Simulation summary

When a single copper impurity atom in WCo7 in P-6m2 is calculated with r²SCAN (remark: it replaces W), the heat of solution ΔH_sol at the solubility limit is -0.63 eV, the volume change of the host lattice is -0.7 Å³ per solute atom and the μ_solute is 0.1 Bohr magnetons. When a dilute Ga solute in BaIr2Si2 in P21/c is calculated with r²SCAN (remark: it replaces Si), the heat of solution ΔH_sol at the solubility limit is 0.00 eV and the volume change of the host lattice is 4.0 Å³ per solute atom. When a single chromium impurity atom in AlB2-type tantalum diboride is calculated with r²SCAN (remark: it replaces Ta), the heat of solution ΔH_sol at the solubility limit is -0.24 eV, the volume change of the host lattice is -2.0 Å³ per solute atom and the μ_solute is 2.7 Bohr magnetons. When a single tin impurity atom in Y3Mg7Ru in P63/mmc is calculated with r²SCAN (remark: it replaces Mg), the heat of solution ΔH_sol at the solubility limit is 0.61 eV and the volume change of the host lattice is -3.1 Å³ per solute atom. When a single aluminum impurity atom in SrCuSn2 in Cmcm is calculated with r²SCAN (remark: it replaces Sn), the heat of solution ΔH_sol at the solubility limit is 0.58 eV and the volume change of the host lattice is -9.0 Å³ per solute atom. We ran r²SCAN on a dilute Si solute in Ba2Mn3Sb2O2 in I4/mmm (remark: it replaces Sb) and found that its heat of solution ΔH_sol at the solubility limit is 3.15 eV and its volume change of the host lattice is -14.0 Å³ per solute atom. We ran r²SCAN on a single arsenic impurity atom in CaF2-type cobalt disilicide (remark: it replaces Si) and found that its heat of solution ΔH_sol at the solubility limit is 0.63 eV and its volume change of the host lattice is 2.8 Å³ per solute atom. When a dilute Ta solute in ScV2Al20 in Fd-3m is calculated with r²SCAN (remark: it replaces Al), the heat of solution ΔH_sol at the solubility limit is 0.13 eV and the volume change of the host lattice is -2.7 Å³ per solute atom. When a single tin impurity atom in Sb4Te3 in R-3m is calculated with r2SCAN+rVV10 (remark: it replaces Sb), the heat of solution ΔH_sol at the solubility limit is -0.12 eV and the volume change of the host lattice is -6.4 Å³ per solute atom. When a single tin impurity atom in NbP (niobium monophosphide) in I41md is calculated with r²SCAN (remark: it replaces P), the heat of solution ΔH_sol at the solubility limit is 2.01 eV and the volume change of the host lattice is 10.6 Å³ per solute atom. When a single selenium impurity atom in Co3NiSi8 in Pm-3m is calculated with r²SCAN (remark: it replaces Si), the heat of solution ΔH_sol at the solubility limit is 1.96 eV, the volume change of the host lattice is 5.2 Å³ per solute atom and the vacancy–solute binding energy at the most strongly binding neighbor site is 0.67 eV. We ran r²SCAN on a dilute Zn solute in Nb4CuSi in P4/mcc (remark: it replaces Cu) and found that its heat of solution ΔH_sol at the solubility limit is 0.00 eV and its volume change of the host lattice is 2.0 Å³ per solute atom. We ran r²SCAN on a single cobalt impurity atom in naquite (iron monosilicide) (remark: it replaces Fe) and found that its heat of solution ΔH_sol at the solubility limit is 0.09 eV, its volume change of the host lattice is -0.7 Å³ per solute atom and its μ_solute is 0.4 Bohr magnetons. When a dilute Al solute in δ-TaN in Fm-3m is calculated with r²SCAN (remark: it replaces Ta), the heat of solution ΔH_sol at the solubility limit is -0.48 eV and the volume change of the host lattice is -4.9 Å³ per solute atom. We ran r²SCAN on a single copper impurity atom in Ta5B6 in Cmmm (remark: it replaces B) and found that its heat of solution ΔH_sol at the solubility limit is 1.47 eV and its volume change of the host lattice is 7.5 Å³ per solute atom. We ran r²SCAN on a single aluminum impurity atom in SrCu4Sn2 in I4/mcm (remark: it replaces Sn) and found that its heat of solution ΔH_sol at the solubility limit is 0.45 eV and its volume change of the host lattice is -6.8 Å³ per solute atom.